| crystal | symmetry | case | functional | result |
|---|---|---|---|---|
| BaLa2ZnO5 | I4/mcm | - | r²SCAN | ε_inf 4.46; ionic dielectric constant 26.5; optical refractive index 2.11; optical birefringence 0.027; reflectivity below the band gap 0.128; electronic polarisability 17.7 Å³ per formula unit |
| AgHg2GaS4 | I-42m | temperature: 300 K | r²SCAN | median phonon MFP for thermal transport 3.1 nm; median vg (heat carriers) 1.1 km/s; median τph (heat carriers) 2.3 ps |